With r2SCAN on HSE06 geometries, we obtain for a vacant O site neighboring a Sr dopant on a Hf site in ordered Hf₀.₅Zr₀.₅O₂ in #7 (polar orthorhombic phase, Hf and Zr in alternate (001) planes, charge +1, spin 1/2, on the O site with 2 Hf and 1 Zr at a mean 2.11 Å, about C1 symmetry, nucleus: Zr with 7 O at 2.06 to 2.29 Å, 2.09 Å from the atom with the most spin) (remark: this charge is never the stable one; the isotropic part lacks core polarization; in a test radical the isotropic part was over 25% off the all-electron value) a b(⁹¹Zr) (axial hf coupling, A∥ = a + 2b) of 0.50 MHz.
Calculations on a Cr dopant on a Zr site in monoclinic zirconia (charge -1, spin 3/2, about C1 symmetry, nucleus: Zr with 7 O at 2.05 to 2.31 Å, 3.3 Å from the atom with the most spin) with DD-PBE0 on HSE06 geometries (remark: hardly checked against measurements for such a metal; the isotropic part lacks core polarization) yield a b(⁹¹Zr) (axial hf coupling, A∥ = a + 2b) of -0.33 MHz.